First-principles data

Crystal & Symmetry & Method & Shear modulus [GPa] & Young's modulus [GPa] \\
\hline
CrB4 & Pnnm & r²SCAN & 280 & 632 \\
Hf2CoCuSn2 & P-4m2 & r²SCAN & 80 & 200 \\